WRuSi (space group F4̄3m); PET-OMat-S (machine-learned potential); formation energy from the elements: -0.14 eV atom⁻¹